Simulation summary

crystal; space group; system; theory; remark; result
sulfur hexafluoride (SF₆); P3̄m1; (112̄0) face; r2SCAN+rVV10; -; ionization potential 10.59 eV
Zr2TaSi; P42/n; -; r2SCAN; -; bulk modulus 140 GPa
CoMnN2; I-42d; -; r2SCAN; -; formation energy -0.24 eV/atom
Na4Mg3CdH12; P21/c; -; HSE06; -; calculated band gap with spin-orbit coupling 3.25 eV
Ti₆Ta₃Pb₄C₆Sb₂(001) surface; C2/m; -; r2SCAN; on (001), next to Pb; "barrier to splitting gaseous H2O in r2SCAN 1.90 eV; barrier to splitting adsorbed H2O in r2SCAN 2.02 eV; transition-state energy for splitting H2O in r2SCAN 1.90 eV; energy of H2O's fragments side by side in r2SCAN 1.88 eV"
NaAlSnP₂; Pnma; -; r2SCAN+rVV10; -; magnetic moment 0.00 μB/atom
ordered ZnSe₀.₇₅S₀.₂₅; R3m; -; r2SCAN; -; magnetic moment 0.00 μB/atom
Sc₂MgZrAs₄; I4/mmm; -; r2SCAN; -; "shear modulus 57 GPa; Young's modulus 141 GPa"